crystal; symmetry; method; formation energy [eV atom⁻¹]
In2AsSb; Cm; PET-OMat-S (machine-learned potential); 0.00
AlB4N5; R3m; MACE-MPA-0 (machine-learned potential); -1.03